Simulation summary

When SrCaTiMnO6 (space group Pmmm) ((001) in-plane biaxial strain of +1.5%) is calculated with PBEsol, the net spin moment is 0.3 μ_B/atom.
We ran PBE on Al4Sb3As (space group P-43m) (on the lattice of Ga4Sb3As) and found that its average nearest-neighbor distance is 2.592 angstrom and its average Al-site bond length (4 nearest neighbors) is 2.644 angstrom.
When Ag5CuSn2 (space group Pmm2) (-3% biaxial strain in the (100) plane, other dimensions held) is calculated with PBE, the average nearest-neighbor distance is 2.846 angstrom, the minimum distance from Ag to its nearest neighbors is 2.806 angstrom and the longest Ag bond length in the first coordination shell is 2.996 angstrom.
When Ru3IrO8 (space group Cmmm) (+2% biaxial strain in the (010) plane, other dimensions held) is calculated with r²SCAN, the DOS within ~0.4 eV of EF is 0.513 states/eV per atom, the E_strain is 18.29 meV/atom and the average in-plane stress (tensile positive) is 13.79 GPa.
When Tb2Fe2In (space group C2/c) is calculated with PBE, the formation energy from the elements is -0.1 eV atom⁻¹.
When BaSrZr2S6 (space group P-6m2) (at 1 GPa) is calculated with PET-MAD-S 1.6 (machine-learned potential), the mean atomic volume is 25 Å^3/atom.
We ran r²SCAN on Sc2Ti2O7 (space group C2/m) (+1.5% axial strain along [100] at fixed cross-section) (remark: doubtful) and found that its harmonic mean of the directional hole effective masses is 1.440 m0.
We ran PBE on ordered WNbSe3.5Te0.5 (space group Pm) (+3% (001) biaxial strain, out-of-plane dimension fixed) and found that its calculated band gap is 0.0 eV.
When ordered InP0.8As0.2 (space group R3m) is calculated with HSE06, the calculated band gap is 1.1 eV.
When L10 NiFe (space group P4/mmm) (-4.5% (001) biaxial strain, out-of-plane dimension fixed) is calculated with PBEsol, the DOS within ~0.2 eV of EF is 0.719 states/eV per atom, the Fermi velocity averaged over the Fermi surface is 3.996 10⁵ m/s, the spin polarization near the Fermi level is -5.56 %, the maximum local spin moment is 2.286 Bohr magnetons, the E_strain is 70.58 meV/atom and the average in-plane stress (tensile positive) is -26.58 GPa. Experimentally, unstrained Fe0.5Ni0.5 (alloy, Fm-3m) has an ordered moment of 2.54 μB (single crystal, for Fe, 300 K, disordered, neutron scattering).
We ran PBEsol on LiTaF3 (space group P63/mmc) (ε_[1-100] = -1.6%, uniaxial) and found that its lattice constant a is 5.425 angstrom, its c is 6.604 angstrom, its volumetric mass density is 4.761 g/cm³, its average nearest-neighbor distance is 1.873 angstrom, its minimum distance from Li to its nearest neighbors is 1.809 angstrom and its longest Li bond length in the first coordination shell is 1.811 angstrom.
We ran r²SCAN on TaWSe4 (space group P-6m2) (+0.5% biaxial strain in the (0001) plane) and found that its DOS within ~0.2 eV of EF is 0.411 states/eV per atom.